crystal, symmetry, theory, result
SrPtGa2, Cmcm, r²SCAN, main component V_zz of the EFG tensor at Sr -7.15 ×10²¹ V/m²; (V_xx − V_yy)/V_zz at the Sr site 0.92; magnitude of the Sr quadrupole coupling constant 52.7 MHz; highest pure quadrupole resonance frequency of strontium 8.16 MHz; main component V_zz of the EFG tensor at Ga 7.48 ×10²¹ V/m²; (V_xx − V_yy)/V_zz at the Ga site 0.02
V2WPt8, C2/m, r²SCAN, main component V_zz of the EFG tensor at V 1.72 ×10²¹ V/m²; (V_xx − V_yy)/V_zz at the V site 0.92; magnitude of the V quadrupole coupling constant 2.16 MHz; highest pure quadrupole resonance frequency of vanadium 0.421 MHz; main component V_zz of the EFG tensor at W -2.47 ×10²¹ V/m²; (V_xx − V_yy)/V_zz at the W site 0.02
ZnWHf2, P4/mmm, r²SCAN, main component V_zz of the EFG tensor at Hf 5.52 ×10²¹ V/m²; (V_xx − V_yy)/V_zz at the Hf site 0.00; magnitude of the Hf quadrupole coupling constant 450 MHz; highest pure quadrupole resonance frequency of hafnium 96.4 MHz; main component V_zz of the EFG tensor at W 24.5 ×10²¹ V/m²; (V_xx − V_yy)/V_zz at the W site 0.00
MnTa2B2, Immm, r²SCAN, main component V_zz of the EFG tensor at Ta 1.54 ×10²¹ V/m²; (V_xx − V_yy)/V_zz at the Ta site 0.24; magnitude of the Ta quadrupole coupling constant 118 MHz; highest pure quadrupole resonance frequency of tantalum 25.2 MHz; main component V_zz of the EFG tensor at Mn -3.09 ×10²¹ V/m²; (V_xx − V_yy)/V_zz at the Mn site 0.38
GaYPbCl6, P42nm, r2SCAN+rVV10, main component V_zz of the EFG tensor at Pb -4.35 ×10²¹ V/m²; (V_xx − V_yy)/V_zz at the Pb site 0.37; main component V_zz of the EFG tensor at Y 2.05 ×10²¹ V/m²; (V_xx − V_yy)/V_zz at the Y site 0.59; main component V_zz of the EFG tensor at Ga 0.54 ×10²¹ V/m²; (V_xx − V_yy)/V_zz at the Ga site 0.75
ZnInRhO4, Imma, r²SCAN, main component V_zz of the EFG tensor at Zn -1.43 ×10²¹ V/m²; (V_xx − V_yy)/V_zz at the Zn site 0.27; magnitude of the Zn quadrupole coupling constant 4.21 MHz; highest pure quadrupole resonance frequency of zinc 1.24 MHz; main component V_zz of the EFG tensor at In 3.78 ×10²¹ V/m²; (V_xx − V_yy)/V_zz at the In site 0.67
RbTlGeOSeS, C2/m, r2SCAN+rVV10, main component V_zz of the EFG tensor at Ge 9.35 ×10²¹ V/m²; (V_xx − V_yy)/V_zz at the Ge site 0.29; magnitude of the Ge quadrupole coupling constant 44.3 MHz; highest pure quadrupole resonance frequency of germanium 7.33 MHz; main component V_zz of the EFG tensor at O -9.07 ×10²¹ V/m²; (V_xx − V_yy)/V_zz at the O site 0.95
InMgYSe3, Cmcm, r2SCAN+rVV10, main component V_zz of the EFG tensor at Y 4.84 ×10²¹ V/m²; (V_xx − V_yy)/V_zz at the Y site 0.31; main component V_zz of the EFG tensor at Mg -1.56 ×10²¹ V/m²; (V_xx − V_yy)/V_zz at the Mg site 0.01; magnitude of the Mg quadrupole coupling constant 7.52 MHz; highest pure quadrupole resonance frequency of magnesium 2.26 MHz
Pd2CuS4, Cmmm, r²SCAN, main component V_zz of the EFG tensor at Cu -1.91 ×10²¹ V/m²; (V_xx − V_yy)/V_zz at the Cu site 0.03; magnitude of the Cu quadrupole coupling constant 10.2 MHz; highest pure quadrupole resonance frequency of copper 5.09 MHz
CuLaOSe, P4/nmm, r²SCAN, main component V_zz of the EFG tensor at La 7.69 ×10²¹ V/m²; (V_xx − V_yy)/V_zz at the La site 0.00; magnitude of the La quadrupole coupling constant 38.3 MHz; highest pure quadrupole resonance frequency of lanthanum 8.20 MHz; main component V_zz of the EFG tensor at Cu 0.166 ×10²¹ V/m²; (V_xx − V_yy)/V_zz at the Cu site 0.00
AuPd2As, Cmcm, r²SCAN, main component V_zz of the EFG tensor at As -9.45 ×10²¹ V/m²; (V_xx − V_yy)/V_zz at the As site 0.43; magnitude of the As quadrupole coupling constant 71.1 MHz; highest pure quadrupole resonance frequency of arsenic 36.6 MHz
AlY2La, Amm2, r²SCAN, main component V_zz of the EFG tensor at La -9.07 ×10²¹ V/m²; (V_xx − V_yy)/V_zz at the La site 0.88; magnitude of the La quadrupole coupling constant 45.2 MHz; highest pure quadrupole resonance frequency of lanthanum 8.88 MHz
Sn3Pd4Sr2As, P-4m2, r²SCAN, main component V_zz of the EFG tensor at Sr -0.97 ×10²¹ V/m²; (V_xx − V_yy)/V_zz at the Sr site 0.02; magnitude of the Sr quadrupole coupling constant 7.16 MHz; highest pure quadrupole resonance frequency of strontium 1.19 MHz; main component V_zz of the EFG tensor at As -10.8 ×10²¹ V/m²; (V_xx − V_yy)/V_zz at the As site 0.00
C38H30CuN4O4, P-1, r2SCAN+rVV10, main component V_zz of the EFG tensor at Cu 4.23 ×10²¹ V/m²; (V_xx − V_yy)/V_zz at the Cu site 0.82; magnitude of the Cu quadrupole coupling constant 22.5 MHz; highest pure quadrupole resonance frequency of copper 12.4 MHz
Mn3N2, R-3c, r²SCAN, main component V_zz of the EFG tensor at Mn 6.27 ×10²¹ V/m²; (V_xx − V_yy)/V_zz at the Mn site 0.94; magnitude of the Mn quadrupole coupling constant 50.0 MHz; highest pure quadrupole resonance frequency of manganese 13.3 MHz; main component V_zz of the EFG tensor at N 0.55 ×10²¹ V/m²; (V_xx − V_yy)/V_zz at the N site 0.42
BiYLi2Te4, P2/m, r2SCAN+rVV10, main component V_zz of the EFG tensor at Y 0.46 ×10²¹ V/m²; (V_xx − V_yy)/V_zz at the Y site 0.94; main component V_zz of the EFG tensor at Bi 5.73 ×10²¹ V/m²; (V_xx − V_yy)/V_zz at the Bi site 0.13; magnitude of the Bi quadrupole coupling constant 58.4 MHz; highest pure quadrupole resonance frequency of bismuth 9.72 MHz
FeNbSi, Cmcm, r²SCAN, main component V_zz of the EFG tensor at Si -1.71 ×10²¹ V/m²; (V_xx − V_yy)/V_zz at the Si site 0.63
Cu2AgTeS, P21/m, r²SCAN, main component V_zz of the EFG tensor at Ag -4.39 ×10²¹ V/m²; (V_xx − V_yy)/V_zz at the Ag site 0.04; main component V_zz of the EFG tensor at Te -13.1 ×10²¹ V/m²; (V_xx − V_yy)/V_zz at the Te site 0.43; main component V_zz of the EFG tensor at S 1.73 ×10²¹ V/m²; (V_xx − V_yy)/V_zz at the S site 0.19
BiAu4Mn, P4/mmm, r²SCAN, main component V_zz of the EFG tensor at Mn -0.84 ×10²¹ V/m²; (V_xx − V_yy)/V_zz at the Mn site 0.00; magnitude of the Mn quadrupole coupling constant 6.70 MHz; highest pure quadrupole resonance frequency of manganese 2.01 MHz; main component V_zz of the EFG tensor at Bi 14.3 ×10²¹ V/m²; (V_xx − V_yy)/V_zz at the Bi site 0.00
CuMnIO6, P42nm, r²SCAN, main component V_zz of the EFG tensor at Cu -13.0 ×10²¹ V/m²; (V_xx − V_yy)/V_zz at the Cu site 0.11; magnitude of the Cu quadrupole coupling constant 69.3 MHz; highest pure quadrupole resonance frequency of copper 34.7 MHz; main component V_zz of the EFG tensor at Mn -3.69 ×10²¹ V/m²; (V_xx − V_yy)/V_zz at the Mn site 0.72
Pt5Co5Fe2, C2/m, r²SCAN, main component V_zz of the EFG tensor at Fe 1.38 ×10²¹ V/m²; (V_xx − V_yy)/V_zz at the Fe site 0.43
Pt3NiBa2Sb4, P-4m2, r²SCAN, main component V_zz of the EFG tensor at Ba 2.34 ×10²¹ V/m²; (V_xx − V_yy)/V_zz at the Ba site 0.70; magnitude of the Ba quadrupole coupling constant 13.3 MHz; highest pure quadrupole resonance frequency of barium 7.19 MHz; main component V_zz of the EFG tensor at Ni -0.77 ×10²¹ V/m²; (V_xx − V_yy)/V_zz at the Ni site 0.00
Y10Ge3As3, P-62m, r²SCAN, main component V_zz of the EFG tensor at Ge 6.35 ×10²¹ V/m²; (V_xx − V_yy)/V_zz at the Ge site 0.01; magnitude of the Ge quadrupole coupling constant 30.1 MHz; highest pure quadrupole resonance frequency of germanium 5.02 MHz; main component V_zz of the EFG tensor at As 5.38 ×10²¹ V/m²; (V_xx − V_yy)/V_zz at the As site 0.26
Ni8MgSc3, R3m, r²SCAN, main component V_zz of the EFG tensor at Mg 0.06 ×10²¹ V/m²; (V_xx − V_yy)/V_zz at the Mg site 0.00; magnitude of the Mg quadrupole coupling constant 0.300 MHz; highest pure quadrupole resonance frequency of magnesium 0.090 MHz
HfCuCsTe2Se, P21/m, r2SCAN+rVV10, main component V_zz of the EFG tensor at Cs -7.32 ×10²¹ V/m²; (V_xx − V_yy)/V_zz at the Cs site 0.60; magnitude of the Cs quadrupole coupling constant 0.607 MHz; highest pure quadrupole resonance frequency of cesium 0.125 MHz; main component V_zz of the EFG tensor at Cu 1.98 ×10²¹ V/m²; (V_xx − V_yy)/V_zz at the Cu site 0.06
W2CsO6, I41/amd, r2SCAN+U, main component V_zz of the EFG tensor at Cs -0.81 ×10²¹ V/m²; (V_xx − V_yy)/V_zz at the Cs site 0.00; magnitude of the Cs quadrupole coupling constant 0.067 MHz; highest pure quadrupole resonance frequency of cesium 0.014 MHz; main component V_zz of the EFG tensor at W -12.3 ×10²¹ V/m²; (V_xx − V_yy)/V_zz at the W site 0.31
NiCuP2O7, C2, r2SCAN+U, main component V_zz of the EFG tensor at Cu -21.7 ×10²¹ V/m²; (V_xx − V_yy)/V_zz at the Cu site 0.04; magnitude of the Cu quadrupole coupling constant 115 MHz; highest pure quadrupole resonance frequency of copper 57.6 MHz; main component V_zz of the EFG tensor at Ni 7.66 ×10²¹ V/m²; (V_xx − V_yy)/V_zz at the Ni site 0.10
GaZnAuZr, Pmmm, r²SCAN, main component V_zz of the EFG tensor at Zr -1.33 ×10²¹ V/m²; (V_xx − V_yy)/V_zz at the Zr site 0.81; magnitude of the Zr quadrupole coupling constant 5.65 MHz; highest pure quadrupole resonance frequency of zirconium 1.54 MHz; main component V_zz of the EFG tensor at Zn 3.40 ×10²¹ V/m²; (V_xx − V_yy)/V_zz at the Zn site 0.15
BiAc2Na3S6, C2/m, r2SCAN+rVV10, main component V_zz of the EFG tensor at Bi -2.36 ×10²¹ V/m²; (V_xx − V_yy)/V_zz at the Bi site 0.27; magnitude of the Bi quadrupole coupling constant 24.1 MHz; highest pure quadrupole resonance frequency of bismuth 3.99 MHz; main component V_zz of the EFG tensor at Ac 10.6 ×10²¹ V/m²; (V_xx − V_yy)/V_zz at the Ac site 0.13
AuRhY3, P-1, r²SCAN, main component V_zz of the EFG tensor at Rh -6.72 ×10²¹ V/m²; (V_xx − V_yy)/V_zz at the Rh site 0.72
Ag3AsSe4, P-43m, r2SCAN+rVV10, main component V_zz of the EFG tensor at Ag 8.43 ×10²¹ V/m²; (V_xx − V_yy)/V_zz at the Ag site 0.00; main component V_zz of the EFG tensor at As 0.00 ×10²¹ V/m²; main component V_zz of the EFG tensor at Se 44.4 ×10²¹ V/m²; (V_xx − V_yy)/V_zz at the Se site 0.00
LaYIn2, Pmmm, r²SCAN, main component V_zz of the EFG tensor at La 7.40 ×10²¹ V/m²; (V_xx − V_yy)/V_zz at the La site 0.08; magnitude of the La quadrupole coupling constant 36.8 MHz; highest pure quadrupole resonance frequency of lanthanum 7.89 MHz; main component V_zz of the EFG tensor at Y 2.00 ×10²¹ V/m²; (V_xx − V_yy)/V_zz at the Y site 0.30